Relaxed structures from a DFT study of Hf(NEtMe)4 adsorbed on Si0.5Ge0.5(100), with OH on each dimer's Si and H on its Ge, on alternate sides of the row

They can include metastable forms and reference structures, such as a clean host or a free molecule. Learned potentials proposed many of the starting structures, and made any amorphous part.

A slab (C12Ge56H80HfN4O8Si56), relaxed in r2SCAN+rVV10 with the first 64 atoms held:
217
Lattice="15.6507 0 0 0 15.6507 0 0 0 35" pbc="T T F"
H 3.106 1.932 5.044
H 12.511 1.949 5.015
H 0.802 1.977 5.049
H 4.72 1.985 5.044
H 7.021 1.953 5.046
H 8.6 1.961 5.017
H 10.97 1.971 5.021
H 14.876 1.952 5.017
H 0.786 5.855 5
H 3.148 5.877 5.029
H 4.722 5.863 5.037
H 7.016 5.871 5.036
H 8.607 5.855 5.006
H 10.966 5.875 5.018
H 12.543 5.861 5.042
H 14.841 5.87 5.036
H 0.775 9.786 5.017
H 3.144 9.796 5.021
H 4.685 9.774 5.015
H 7.051 9.777 5.017
H 8.627 9.803 5.049
H 10.931 9.757 5.044
H 12.545 9.81 5.044
H 14.847 9.778 5.046
H 0.782 13.68 5.006
H 3.14 13.701 5.018
H 4.718 13.687 5.042
H 7.015 13.696 5.036
H 8.612 13.68 5
H 10.973 13.703 5.029
H 12.547 13.688 5.037
H 14.841 13.697 5.036
Si 1.956 1.956 5.959
Si 5.869 1.956 5.959
Ge 9.782 1.956 5.959
Ge 13.694 1.956 5.959
Ge 1.956 5.869 5.959
Si 5.869 5.869 5.959
Ge 9.782 5.869 5.959
Si 13.694 5.869 5.959
Ge 1.956 9.782 5.959
Ge 5.869 9.782 5.959
Si 9.782 9.782 5.959
Si 13.694 9.782 5.959
Ge 1.956 13.694 5.959
Si 5.869 13.694 5.959
Ge 9.782 13.694 5.959
Si 13.694 13.694 5.959
Ge 1.956 0 7.343
Si 5.869 0 7.343
Si 9.782 0 7.343
Si 13.694 0 7.343
Si 1.956 3.913 7.343
Ge 5.869 3.913 7.343
Ge 9.782 3.913 7.343
Ge 13.694 3.913 7.343
Si 1.956 7.825 7.343
Si 5.869 7.825 7.343
Ge 9.782 7.825 7.343
Si 13.694 7.825 7.343
Ge 1.956 11.738 7.343
Ge 5.869 11.738 7.343
Si 9.782 11.738 7.343
Ge 13.694 11.738 7.343
Ge 7.825 0.002 8.715
Ge 0.026 3.928 8.748
Si 11.741 3.937 8.719
Si 3.889 3.963 8.708
Ge 0 7.827 8.729
Si 3.914 7.761 8.677
Si 11.767 7.789 8.691
Ge 7.851 11.744 8.737
Si 3.914 11.755 8.713
Si 11.716 11.779 8.703
Si 3.94 15.623 8.685
Si 11.739 15.593 8.672
Ge 7.821 3.958 8.785
Ge 7.795 7.795 8.761
Ge 15.647 11.777 8.787
Ge 15.619 15.63 8.764
Ge 11.761 1.93 9.99
Ge 3.93 1.955 9.994
Ge 3.933 9.749 9.989
Ge 11.768 9.772 9.995
Si 7.799 1.96 10.053
Si 15.629 1.967 10.072
Si 3.93 5.872 10.145
Si 7.806 9.782 10.058
Si 15.632 9.786 10.072
Si 11.761 13.695 10.119
Si 7.789 5.885 10.226
Ge 11.766 5.872 10.178
Ge 15.645 5.88 10.241
Ge 3.935 13.699 10.15
Ge 7.816 13.702 10.206
Si 15.618 13.711 10.215
Ge 1.948 1.942 11.392
Si 5.875 1.941 11.357
Ge 9.766 1.936 11.361
Si 13.695 1.98 11.374
Ge 9.776 9.748 11.372
Ge 1.953 9.761 11.382
Si 5.876 9.797 11.358
Si 13.704 9.759 11.375
Si 5.842 5.896 11.576
Ge 9.757 5.899 11.629
Ge 1.94 13.733 11.606
Si 5.865 13.693 11.617
Ge 9.836 13.688 11.597
Si 13.664 13.721 11.552
Ge 2.013 5.884 11.652
Si 13.692 5.878 11.665
Si 5.878 0.093 12.822
Si 13.713 0.103 12.799
Si 5.886 7.945 12.814
Si 5.867 11.644 12.83
Ge 13.673 11.664 12.843
Si 1.947 0.1 12.91
Ge 9.774 0.08 12.942
Ge 5.834 3.821 12.858
Ge 9.794 3.805 12.914
Si 13.678 3.812 12.877
Si 9.767 7.932 12.92
Si 13.727 7.939 12.88
Ge 9.806 11.627 12.926
Ge 2.003 11.66 12.901
Ge 1.982 3.805 12.98
Ge 1.928 7.938 13.008
Si 15.628 0.64 14.076
Ge 3.937 0.68 14.109
Si 7.772 0.666 14.115
Ge 11.808 0.741 14.114
Ge 7.797 3.128 14.147
Ge 15.593 3.105 14.142
Si 11.771 3.189 14.105
Si 7.803 8.504 14.08
Ge 3.991 8.627 14.134
Ge 11.753 8.56 14.105
Ge 0 11.034 14.118
Ge 7.775 10.97 14.117
Si 11.769 11.018 14.14
Si 3.987 11.083 14.11
Si 3.948 3.117 14.168
Si 15.585 8.585 14.23
H 3.992 0.121 15.542
H 15.634 11.671 15.512
O 7.789 0.014 15.642
H 11.877 0.215 15.563
H 15.541 3.583 15.604
H 7.774 3.656 15.596
H 1.342 6.323 15.56
O 7.822 7.861 15.614
H 11.749 8.016 15.553
H 4.113 8.117 15.588
H 7.74 11.495 15.565
O 4.125 11.747 15.622
O 15.64 15.622 15.595
O 11.784 3.769 15.668
O 11.873 11.608 15.692
O 4.067 3.512 15.771
O 15.49 8.126 15.764
H 3.864 4.424 16.007
H 3.032 6.136 16.016
H 10.96 3.647 16.148
H 6.992 7.912 16.098
H 11.037 11.818 16.119
H 6.942 15.615 16.093
H 14.794 15.588 16.051
H 14.626 5.855 16.184
H 3.388 11.611 16.227
C 1.993 5.975 16.363
H 1.827 4.896 16.473
H 12.933 5.471 16.549
H 13.389 7.782 16.724
C 13.869 5.846 16.967
H 3.302 9.507 17.389
H 15.237 11.695 17.418
N 13.707 7.215 17.511
N 1.742 6.704 17.589
H 14.312 10.231 17.668
H 1.976 11.667 17.72
H 14.188 5.175 17.764
Hf 0.229 8.065 17.812
N 0.729 10.023 18.048
H 11.742 6.77 18.114
H 12.044 9.284 18.14
C 15.164 10.808 18.061
H 3.14 4.236 18.193
H 3.717 6.653 18.302
C 3.16 9.969 18.37
C 1.89 10.797 18.402
C 12.64 7.242 18.533
C 2.706 6.346 18.625
H 4.036 10.58 18.595
C 2.739 4.862 18.991
C 12.328 8.652 18.986
H 3.109 9.163 19.104
H 14.886 11.152 19.071
H 1.737 4.501 19.229
H 12.975 6.631 19.372
H 1.765 11.241 19.406
H 2.47 6.928 19.518
H 13.187 9.099 19.488
H 15.345 5.661 19.586
H 11.492 8.643 19.687
H 3.37 4.712 19.869
N 15.636 7.725 19.86
C 15.442 6.392 20.393
H 15.541 9.71 20.478
C 15.626 8.717 20.923
H 0.632 6.052 21.015
H 14.537 6.322 21.021
H 2.112 8.888 21.227
H 14.731 8.579 21.558
C 1.213 8.699 21.819
H 1.337 7.742 22.326
H 1.142 9.473 22.587

A slab (Ge56H48O8Si56), relaxed in r2SCAN+rVV10 with the first 64 atoms held:
168
Lattice="15.6507 0 0 0 15.6507 0 0 0 28" pbc="T T F"
H 3.106 1.932 5.044
H 12.511 1.949 5.015
H 0.802 1.977 5.049
H 4.72 1.985 5.044
H 7.021 1.953 5.046
H 8.6 1.961 5.017
H 10.97 1.971 5.021
H 14.876 1.952 5.017
H 0.786 5.855 5
H 3.148 5.877 5.029
H 4.722 5.863 5.037
H 7.016 5.871 5.036
H 8.607 5.855 5.006
H 10.966 5.875 5.018
H 12.543 5.861 5.042
H 14.841 5.87 5.036
H 0.775 9.786 5.017
H 3.144 9.796 5.021
H 4.685 9.774 5.015
H 7.051 9.777 5.017
H 8.627 9.803 5.049
H 10.931 9.757 5.044
H 12.545 9.81 5.044
H 14.847 9.778 5.046
H 0.782 13.68 5.006
H 3.14 13.701 5.018
H 4.718 13.687 5.042
H 7.015 13.696 5.036
H 8.612 13.68 5
H 10.973 13.703 5.029
H 12.547 13.688 5.037
H 14.841 13.697 5.036
Si 1.956 1.956 5.959
Si 5.869 1.956 5.959
Ge 9.782 1.956 5.959
Ge 13.694 1.956 5.959
Ge 1.956 5.869 5.959
Si 5.869 5.869 5.959
Ge 9.782 5.869 5.959
Si 13.694 5.869 5.959
Ge 1.956 9.782 5.959
Ge 5.869 9.782 5.959
Si 9.782 9.782 5.959
Si 13.694 9.782 5.959
Ge 1.956 13.694 5.959
Si 5.869 13.694 5.959
Ge 9.782 13.694 5.959
Si 13.694 13.694 5.959
Ge 1.956 0 7.343
Si 5.869 0 7.343
Si 9.782 0 7.343
Si 13.694 0 7.343
Si 1.956 3.913 7.343
Ge 5.869 3.913 7.343
Ge 9.782 3.913 7.343
Ge 13.694 3.913 7.343
Si 1.956 7.825 7.343
Si 5.869 7.825 7.343
Ge 9.782 7.825 7.343
Si 13.694 7.825 7.343
Ge 1.956 11.738 7.343
Ge 5.869 11.738 7.343
Si 9.782 11.738 7.343
Ge 13.694 11.738 7.343
Ge 7.825 0.006 8.722
Ge 0.025 3.922 8.743
Si 11.74 3.933 8.715
Si 3.891 3.958 8.704
Ge -0.001 7.831 8.722
Si 3.914 7.764 8.675
Si 11.765 7.79 8.689
Ge 7.851 11.748 8.743
Si 3.914 11.758 8.716
Si 11.716 11.784 8.704
Si 3.94 15.617 8.689
Si 11.739 15.591 8.676
Ge 7.822 3.957 8.787
Ge 7.795 7.796 8.762
Ge 15.647 11.782 8.787
Ge 15.619 15.623 8.761
Ge 11.758 1.929 9.991
Ge 3.936 1.95 9.991
Ge 3.935 9.753 9.991
Ge 11.763 9.776 9.99
Si 7.805 1.964 10.066
Si 15.629 1.958 10.061
Si 3.938 5.869 10.133
Si 7.804 9.783 10.06
Si 15.631 9.789 10.065
Si 11.763 13.695 10.133
Si 7.792 5.884 10.228
Ge 11.756 5.869 10.167
Ge 15.64 5.881 10.219
Ge 3.93 13.695 10.166
Ge 7.814 13.708 10.219
Si 15.617 13.711 10.227
Ge 1.948 1.926 11.375
Si 5.876 1.942 11.365
Ge 9.774 1.95 11.379
Si 13.699 1.972 11.364
Ge 1.95 9.771 11.378
Si 5.876 9.795 11.365
Ge 9.775 9.752 11.373
Si 13.703 9.767 11.365
Ge 2.011 5.869 11.611
Si 5.843 5.894 11.575
Ge 9.758 5.895 11.634
Si 13.686 5.867 11.634
Ge 1.932 13.727 11.633
Si 5.861 13.697 11.635
Ge 9.837 13.699 11.613
Si 13.669 13.723 11.573
Si 5.874 0.103 12.84
Si 13.713 0.115 12.816
Si 13.675 3.811 12.846
Si 5.886 7.939 12.817
Si 13.703 7.926 12.838
Si 5.863 11.638 12.841
Si 1.948 0.109 12.922
Ge 1.973 3.801 12.931
Ge 5.85 3.825 12.861
Ge 9.806 3.816 12.947
Si 9.772 7.933 12.916
Ge 1.984 11.643 12.935
Ge 9.799 11.627 12.93
Ge 13.673 11.652 12.858
Ge 9.783 0.095 12.961
Ge 1.961 7.916 12.96
Ge 3.932 0.729 14.119
Si 7.775 0.675 14.129
Si 15.632 0.672 14.082
Ge 11.816 0.76 14.147
Ge 15.594 3.139 14.12
Si 3.938 3.188 14.14
Si 11.796 3.204 14.135
Si 7.807 8.494 14.081
Si 15.605 8.505 14.123
Ge 3.989 8.601 14.142
Ge 11.757 8.555 14.112
Ge 7.773 10.961 14.124
Si 11.762 11.015 14.141
Si 3.983 11.06 14.119
Ge 7.801 3.138 14.168
Ge 15.63 10.966 14.156
H 11.806 7.992 15.549
O 0.007 0.02 15.609
O 7.797 0.01 15.647
H 3.982 0.171 15.554
H 11.889 0.221 15.587
H 7.754 3.673 15.609
H 15.562 3.662 15.569
O 7.841 7.838 15.606
H 4.062 8.06 15.584
H 7.74 11.487 15.572
H 15.589 11.492 15.604
O 4.113 11.717 15.637
O 11.839 3.693 15.72
O 4.07 3.817 15.669
O 15.634 7.859 15.653
O 11.893 11.638 15.672
H 11.595 4.605 15.902
H 14.826 0.024 16.091
H 7.003 7.799 16.075
H 6.963 15.647 16.126
H 3.289 3.769 16.226
H 14.836 7.963 16.178
H 11.093 11.646 16.205
H 3.323 11.699 16.184

The free adsorbate (C12H32HfN4), relaxed in r2SCAN+rVV10:
49
C12H32HfN4
Hf 0.263 0.216 -0.246
C -3.41 2.21 -0.918
C -2.085 1.934 -1.624
N -0.959 1.768 -0.727
C -0.542 3.004 -0.089
H -3.645 1.404 -0.22
H -3.376 3.144 -0.355
H -4.224 2.291 -1.642
H -1.877 2.755 -2.33
H -2.178 1.027 -2.229
H 0.399 2.855 0.459
H -0.348 3.795 -0.83
H -1.272 3.393 0.633
C -0.758 -2.288 2.931
C 0.407 -1.572 2.251
N 0.103 -0.242 1.746
C -0.273 0.686 2.793
H -1.611 -2.377 2.256
H -1.088 -1.762 3.828
H -0.455 -3.293 3.232
H 1.25 -1.521 2.961
H 0.753 -2.188 1.412
H -1.227 0.43 3.272
H -0.383 1.696 2.391
H 0.49 0.728 3.586
C -2.44 -1.581 -0.482
C -1.271 -2.335 -1.097
N -0.109 -1.489 -1.312
C 0.868 -2.158 -2.152
H -2.833 -0.837 -1.176
H -2.147 -1.069 0.441
H -3.25 -2.266 -0.226
H -1.007 -3.196 -0.458
H -1.593 -2.765 -2.059
H 1.746 -1.526 -2.297
H 0.451 -2.395 -3.141
H 1.205 -3.109 -1.71
C 3.382 -0.747 0.691
C 3.455 0.357 -0.346
N 2.15 0.795 -0.798
C 2.289 1.818 -1.821
H 4.383 -1.07 0.981
H 2.853 -1.619 0.295
H 2.857 -0.409 1.585
H 4.04 0.004 -1.212
H 4.021 1.21 0.066
H 2.853 1.442 -2.689
H 2.828 2.701 -1.445
H 1.312 2.15 -2.179

A slab (Ge56H48O8Si56), relaxed in r2SCAN+rVV10 with the first 64 atoms held:
168
Lattice="15.6507 0 0 0 15.6507 0 0 0 28" pbc="T T F"
H 3.106 1.932 5.044
H 12.511 1.949 5.015
H 0.802 1.977 5.049
H 4.72 1.985 5.044
H 7.021 1.953 5.046
H 8.6 1.961 5.017
H 10.97 1.971 5.021
H 14.876 1.952 5.017
H 0.786 5.855 5
H 3.148 5.877 5.029
H 4.722 5.863 5.037
H 7.016 5.871 5.036
H 8.607 5.855 5.006
H 10.966 5.875 5.018
H 12.543 5.861 5.042
H 14.841 5.87 5.036
H 0.775 9.786 5.017
H 3.144 9.796 5.021
H 4.685 9.774 5.015
H 7.051 9.777 5.017
H 8.627 9.803 5.049
H 10.931 9.757 5.044
H 12.545 9.81 5.044
H 14.847 9.778 5.046
H 0.782 13.68 5.006
H 3.14 13.701 5.018
H 4.718 13.687 5.042
H 7.015 13.696 5.036
H 8.612 13.68 5
H 10.973 13.703 5.029
H 12.547 13.688 5.037
H 14.841 13.697 5.036
Si 1.956 1.956 5.959
Si 5.869 1.956 5.959
Ge 9.782 1.956 5.959
Ge 13.694 1.956 5.959
Ge 1.956 5.869 5.959
Si 5.869 5.869 5.959
Ge 9.782 5.869 5.959
Si 13.694 5.869 5.959
Ge 1.956 9.782 5.959
Ge 5.869 9.782 5.959
Si 9.782 9.782 5.959
Si 13.694 9.782 5.959
Ge 1.956 13.694 5.959
Si 5.869 13.694 5.959
Ge 9.782 13.694 5.959
Si 13.694 13.694 5.959
Ge 1.956 0 7.343
Si 5.869 0 7.343
Si 9.782 0 7.343
Si 13.694 0 7.343
Si 1.956 3.913 7.343
Ge 5.869 3.913 7.343
Ge 9.782 3.913 7.343
Ge 13.694 3.913 7.343
Si 1.956 7.825 7.343
Si 5.869 7.825 7.343
Ge 9.782 7.825 7.343
Si 13.694 7.825 7.343
Ge 1.956 11.738 7.343
Ge 5.869 11.738 7.343
Si 9.782 11.738 7.343
Ge 13.694 11.738 7.343
Ge 7.825 0.007 8.722
Ge 0.025 3.922 8.743
Si 11.74 3.933 8.716
Si 3.891 3.958 8.703
Ge 0 7.83 8.722
Si 3.914 7.764 8.675
Si 11.766 7.79 8.689
Ge 7.851 11.748 8.742
Si 3.914 11.759 8.715
Si 11.716 11.784 8.704
Si 3.94 15.617 8.689
Si 11.739 15.59 8.676
Ge 7.822 3.957 8.787
Ge 7.795 7.796 8.761
Ge 15.647 11.783 8.788
Ge 15.62 15.623 8.762
Ge 11.758 1.928 9.991
Ge 3.936 1.951 9.991
Ge 3.934 9.754 9.99
Ge 11.763 9.775 9.991
Si 7.804 1.965 10.066
Si 15.629 1.958 10.062
Si 3.939 5.869 10.132
Si 7.805 9.783 10.06
Si 15.63 9.789 10.065
Si 11.764 13.695 10.133
Si 7.792 5.885 10.227
Ge 11.756 5.869 10.167
Ge 15.64 5.88 10.22
Ge 3.929 13.695 10.166
Ge 7.815 13.707 10.218
Si 15.617 13.711 10.227
Ge 1.949 1.928 11.377
Si 5.875 1.944 11.365
Ge 9.773 1.947 11.378
Si 13.699 1.97 11.364
Ge 1.949 9.773 11.376
Si 5.876 9.795 11.363
Ge 9.775 9.75 11.375
Si 13.702 9.767 11.366
Ge 2.013 5.866 11.613
Si 5.844 5.893 11.573
Ge 9.757 5.898 11.633
Si 13.686 5.868 11.635
Ge 1.932 13.727 11.634
Si 5.86 13.697 11.632
Ge 9.837 13.698 11.611
Si 13.669 13.723 11.575
Si 5.875 0.103 12.837
Si 13.712 0.116 12.817
Si 13.688 3.811 12.843
Si 5.89 7.939 12.814
Si 13.699 7.926 12.839
Si 5.862 11.638 12.84
Si 1.946 0.111 12.922
Ge 1.973 3.8 12.941
Ge 5.835 3.826 12.864
Ge 9.806 3.816 12.938
Si 9.775 7.932 12.922
Ge 1.981 11.642 12.937
Ge 9.803 11.628 12.928
Ge 13.675 11.652 12.86
Ge 9.785 0.093 12.961
Ge 1.958 7.916 12.956
Ge 3.934 0.711 14.124
Si 7.776 0.675 14.125
Si 15.63 0.67 14.086
Ge 11.814 0.776 14.141
Ge 15.595 3.138 14.132
Si 11.806 3.234 14.119
Si 7.809 8.501 14.081
Si 15.602 8.498 14.125
Ge 3.989 8.602 14.134
Ge 11.758 8.554 14.12
Ge 7.774 10.967 14.12
Si 11.765 11.013 14.142
Si 3.981 11.061 14.118
Ge 7.798 3.138 14.155
Si 3.925 3.154 14.158
Ge 15.629 10.961 14.161
O 0.007 0.003 15.605
H 3.984 0.154 15.557
H 11.886 0.234 15.583
H 7.761 3.665 15.603
H 15.556 3.667 15.575
O 11.937 3.89 15.638
O 15.627 7.845 15.649
O 7.838 7.856 15.611
H 11.807 7.996 15.555
H 4.063 8.056 15.578
H 7.739 11.488 15.569
H 15.591 11.491 15.607
O 4.111 11.712 15.639
O 7.795 0.025 15.651
O 11.897 11.643 15.67
O 3.969 3.611 15.751
H 3.791 4.535 15.945
H 6.958 0.005 16.122
H 14.831 0.013 16.095
H 14.782 7.771 16.102
H 7.035 7.953 16.13
H 11.154 3.85 16.193
H 11.113 11.605 16.224
H 3.313 11.721 16.174
